| Compound | Symmetry | System | measured | Method | Formation enthalpy [eV per atom] |
|---|---|---|---|---|---|
| Bi$_4$As$_4$O$_{11}$S | Pc, No. 7 | - | - | r2SCAN+D4 | -1.28 |
| GeSiO(PO4)2 | P1 | - | - | DFT (r2SCAN) | -2.39 |
| IrPTe | Pca21 | - | - | hybrid DFT (HSE06) | -0.70 |
| InCl2F | Immm | - | - | r2SCAN+rVV10 | -1.92 |
| MgRhIn | P4$_2$/mmc, No. 131 | - | - | DFT (r2SCAN) | -0.51 |
| SrB$_2$O$_4$ | Pccn, No. 56 | - | - | r2SCAN0 | -2.95 |
| Al3AsS3 | P63mc | - | - | r2SCAN+rVV10 | -1.02 |
| NaAlAs$_4$ | Pnma, No. 62 | - | - | r2SCAN+rVV10 | -0.36 |
| Li$_2$VO$_3$ | Cc, No. 9 | - | - | r2SCAN+U | -2.45 |
| Li$_2$PbTeO$_6$ | R3, No. 146 | - | - | r2SCAN+rVV10 | -1.52 |
| CuPd3O4 | Pmna | - | - | hybrid DFT (HSE06) | -0.61 |
| BaOs2Si2 | Pnma | - | - | DFT (r2SCAN) | -0.17 |
| SbNOF8 | P1 | no spin | - | r2SCAN+rVV10 | -1.64 |
| delafossite CuInO$_2$ | R$\bar{3}$m, No. 166 | - | - | r2SCAN+U+rVV10 | -1.41 |
| Li2ZnTiO4 | Pmn21 | - | - | r2SCAN+U | -2.55 |
| TiTaRu$_2$ | Fm$\bar{3}$m, No. 225 | - | - | DFT (PBEsol) | -0.53 |
| Na2Hf3S6 | C2/m | - | - | DFT (r2SCAN) | -1.75 |
| Nd2WO6 | P2/c | - | Nd2WO6 (C2/c): formation enthalpy = -2831 kJ/mol | r2SCAN+U | -3.22 |
| SnO | P2$_1$3, No. 198 | - | SnO (tetragonal, P4/nmm): formation enthalpy = -286 kJ/mol | r2SCAN+rVV10 | -1.31 |
| ScTc$_2$ | P6$_3$/mmc, No. 194 | - | - | DFT (r2SCAN) | -0.31 |
| CsNbO3 | P-421c | - | - | DFT (r2SCAN) | -2.62 |
| RbHf$_6$(CN$_2$)$_2$F$_{21}$ | Fmm2, No. 42 | - | - | r2SCANh | -3.32 |
| TiNbO$_3$N | P2$_1$, No. 4 | - | - | DFT (r2SCAN) | -2.58 |
| HgZnSi2As4 | Pc | - | - | HSEsol | -0.17 |
| VF$_2$ | Pmn2$_1$, No. 31 | - | - | r2SCAN+U | -2.98 |
| Rb2GeSbS4I | P21 | - | - | r2SCAN+rVV10 | -0.91 |
| Pb$_2$HfTiO$_6$ | P4mm, No. 99 | - | - | DFT (r2SCAN) | -2.65 |
| Ba4Ca2NdAgHf8O24 | Pm | - | - | DFT (r2SCAN) | -3.50 |
| Na$_3$SbTe$_3$ | R3c, No. 161 | - | - | r2SCAN+rVV10 | -0.76 |
| KF | P63/mmc | - | KF (Fm-3m): formation enthalpy = -567.3 kJ/mol (298 K) | DFT (r2SCAN) | -2.89 |
| Be$_2$AsI | I$\bar{4}$2d, No. 122 | - | - | r2SCAN+rVV10 | -0.27 |
| Ti$_3$Re$_2$FeO | Fd$\bar{3}$m, No. 227 | - | - | DFT (r2SCAN) | -0.95 |